At the PBE+D3(BJ) level, NbWSe4 (P-6m2) shows a mean density of states in a window of roughly ±0.4 eV centred on E_F of 0.396 states/eV per atom.
At the PET-MAD-S 1.6 (machine-learned potential) level, ordered Ta0.5Nb0.5C (No. 150) shows a formation energy of -0.30 eV atom⁻¹.
According to MEAM (force field), MnFeCo4Ni2 (No. 156) (m/n superlattice, m = 2, n = 2) has a mean atomic volume of 11.3 A^3/atom.
According to PET-OMat-S (machine-learned potential), ordered Ti2PI0.5Br0.5 (No. 187) (m/n superlattice, m = 1, n = 1) has an elastic modulus C44 of 66.43 GPa, a Poisson's ratio (Hill) of 0.225, a polycrystalline P-wave velocity of 5.538 km/s, a polycrystalline shear wave velocity of 3.299 km/s and a θ_D from elastic constants of 414.0 K.
At the CHGNet 0.3.0 (machine-learned potential) level, VTaO4 (No. 119) shows a mean atomic volume of 12.7 A^3/atom.
According to PBEsol, a two-dimensional crystal of CoCl2 (parallel-stacked bilayer, Cl on top of Co) has a maximum spin magnetic moment on a single atom of 2.442 Bohr magnetons.
At the PBE level, ordered Na0.5Li0.5Ta0.5Nb0.5O3 (No. 146) (m/n superlattice, m = 2, n = 2) (remark: doubtful: the result may have an error that comes from the set-up or the analysis) shows a CBM effective mass of 1.03 m0.
According to RPBE, a two-dimensional crystal of PtSSe (parallel-stacked bilayer, S on top of Se) (remark: doubtful) has an electron affinity of 3.95 eV.
According to LDA, ZrSnS2Se2 (No. 156) has a harmonic mean of the directional hole effective masses of 0.595 m0.
According to r2SCAN+rVV10, a two-dimensional crystal of SbGaSe2S (180°-twisted bilayer, Se-on-Sb stacking) (remark: doubtful: it includes the strain energy of another functional's geometry) has an interlayer binding energy E_b of the two sheets of 0.274 J/m².
At the PET-MAD-S 1.6 (machine-learned potential) level, Cs2LiBi (No. 63) shows a mean atomic volume of 46.2 A^3/atom.
At the r2SCAN+rVV10 level, a two-dimensional crystal of BiSbSeTe2 (parallel-stacked bilayer, Te on top of Se) (remark: doubtful) shows an electron affinity of 4.39 eV.
According to r2SCAN, PdCd2Zn (No. 25) has a mean density of states in a window of roughly ±0.4 eV centred on E_F of 0.305 states/eV per atom.
According to HSEsol, a two-dimensional crystal of PbSb2Te4 has an electron affinity of 4.37 eV.
At the PBEsol level, Ti2Sn (No. 194) shows a lattice parameter along the a axis of 4.692 Å, a c-axis length of 5.564 Å, a density of 6.715 g/cm³, an average nearest-neighbor distance ⟨d_NN⟩ of 2.733 Å and an average nearest-neighbor distance around Sn (CN = 11) of 2.905 Å. When Ti2Sn (P63/mmc) is measured, a = 4.65 Å (hP6).
At the LDA level, Hf3Ta3Ti2 (No. 51) (m/n superlattice, m = 2, n = 2) shows a mean atomic volume of 18.0 A^3/atom.